Computed values

At the PBEsol with a finer k-mesh on r2SCAN+rVV10 geometries level, a shorted capacitor of tetragonal (P4mm) PbTiO3 (001) between Pt(001) electrodes (21 cation planes thick, ending in TiO2, fcc Pt strained to fit the film, abrupt single-domain model) (remark: the same calculation in r2SCAN+rVV10 missed its lab check; a band edge may be pinned at the Fermi level; includes any change in the interface's bonding) shows a Φ_n(P away from electrode) − Φ_n(P toward electrode) of 0.47 eV.
According to transition-state theory with Eckart tunneling on PW6B95-D3(BJ)//ωB97X-D3(BJ), the ligand redistribution SiHCl3(g) + Al(CH3)3(g) → SiHCl2CH3(g) + Al(CH3)2Cl(g) (remark: not checked against measurements) has a log10 rate constant (cm3 molecule-1 s-1, 100 °C, high-P limit) of -23.4, a log10 rate constant (cm3 molecule-1 s-1, 200 °C, high-P limit) of -21.7, a log10 rate constant (cm3 molecule-1 s-1, 300 °C, high-P limit) of -20.5 and a log10 rate constant (cm3 molecule-1 s-1, 400 °C, high-P limit) of -19.6.